trigonal Li3CeBi2 [P-3m1], (10-10) plane strained biaxially by +1.5%; LDA; theoretical Eg: 0.00 eV
tetragonal ordered CsK0.5Rb0.5Se [P-4m2]; GAM; theoretical Eg: 1.35 eV
tetragonal HfO2 [P42/nmc], at 2.5 gigapascals; HSE06; theoretical Eg: 6.39 eV; vs measured: HfO2 (phase not stated) at ambient pressure: band gap = 5.8 eV (approximate value)
Hf3PtS3Se5 [P3m1], -2% biaxial strain in the (0001) plane; HISS+SOC; theoretical Eg: 0.47 eV
rhombohedral MgCdZnSe3 [R3m], in the MgCdZnS3 lattice; evGW0@PBEsol; theoretical Eg: 2.66 eV
rhombohedral In7As2Bi5 [R3m], in the In7As2Sb5 lattice; PBEsol; theoretical Eg: 0.00 eV
monoclinic Cu3BiTe4 [C2/m]; HSE06; theoretical Eg: 0.00 eV
tetragonal HfV2In4 [I4/mmm]; PBEsol+DMFT; theoretical Eg: 0.00 eV